Formula & Symmetry & Functional & Volume [Å³/atom] \\
\hline
Ti4ScN6 & Cmcm, #63 & r2SCAN & 10.1 \\
TbPdAl & P-62m & r2SCAN & 19.8 \\
AlZn2AgS4 & I-42m, #121 & r2SCAN & 20.4 \\
MgZn4Se5 & P3m1 & r2SCAN+rVV10 & 23.1 \\
Co3Ge5Si & C2/m, #12 & r2SCAN & 16.2 \\
K8Pb3CdCl16 & C2/m & r2SCAN+rVV10 & 29.8 \\
Zn3Mg2Ba & Cmcm, #63 & r2SCAN & 23.7 \\
LaAsS4 & P21/m & rev-vdW-DF2 & 25.8 \\
Ga3AlO6 & R-3 & r2SCAN & 9.3 \\
Al3Fe4Si & I4/mmm, #139 & r2SCAN & 11.7 \\
Nb24CrLa7O72 & P1, #1 & r2SCAN & 14.0 \\
Ni2SrAs2 & I4/mmm, #139 & r2SCAN+rVV10 & 17.8 \\
HfZnB4C16N16 & P-3m1, #164 & r2SCAN+rVV10 & 14.9 \\
GeSiS4 & P21/c & r2SCAN & 26.1 \\
Bi4Te5S & R-3m & rev-vdW-DF2 & 33.3 \\
InAsTe & Pnma & r2SCAN+rVV10 & 30.4 \\